{"formula": "CW", "sg": "No. 187", "case": "He bound to the C vacancy, He coordinated by 4 W and 1 C", "xc": "RPBE on rescaled r2SCAN geometries", "remark": "not checked against measurements", "binding energy of interstitial He to the vacancy (positive if they attract, without zero-point energy) [eV]": 1.55, "binding energy of interstitial He to the vacancy (positive if they attract, with zero-point energy from r2SCAN) [eV]": 1.59}
{"formula": "AlIr", "sg": "No. 221", "case": "He bound to the Al vacancy, He coordinated by 8 Ir and 6 Al", "xc": "r2SCAN+rVV10 on rescaled r2SCAN geometries", "remark": "not checked against measurements; the real crystal is probably full of vacancies, unlike this ideal one", "binding energy of interstitial He to the vacancy (positive if they attract, without zero-point energy) [eV]": 4.33, "binding energy of interstitial He to the vacancy (positive if they attract, with zero-point energy from r2SCAN) [eV]": 4.37}